r2SCAN+rVV10 gives TiBaN₂ [Pbca] a density of 5.00 g/cm³, an energy above competing phases of 34 meV/atom and a cohesive energy of 5.75 eV/atom.
r2SCAN predicts that CrMn [Pm-3m] has a density of 6.30 g/cm³, an energy above competing phases of 23 meV/atom, a cohesive energy of 3.34 eV/atom and a states at Fermi level of 0.66 per eV per atom.
r2SCAN predicts that GaNi₅Te₂ [I4/mmm] has a density of 7.63 g/cm³, an energy above competing phases of -43 meV/atom, a cohesive energy of 4.10 eV/atom and a states at Fermi level of 0.34 per eV per atom.
r2SCAN predicts that SnPbO₄ [Pbcn] has a density of 8.33 g/cm³, an energy above competing phases of 46 meV/atom and a cohesive energy of 4.28 eV/atom.
r2SCAN+rVV10 gives BiPd₃SbTe₂ [P3m1] a density of 9.39 g/cm³, a cohesive energy of 3.72 eV/atom and a states at Fermi level of 0.416 per eV per atom.
r2SCAN gives NaNbTeO6 [R3] a density of 5.08 g/cm³, an energy above competing phases of 10 meV/atom and a cohesive energy of 4.94 eV/atom.
r2SCAN predicts that Th₅Si₃ [P6₃/mcm] has a density of 9.52 g/cm³, an energy above competing phases of 85 meV/atom, a cohesive energy of 6.02 eV/atom and a states at Fermi level of 0.58 per eV per atom.
r2SCAN+rVV10 predicts that Zn(OH)Cl [Pbca] has a density of 3.68 g/cm³, an energy above competing phases of -23 meV/atom and a cohesive energy of 3.44 eV/atom.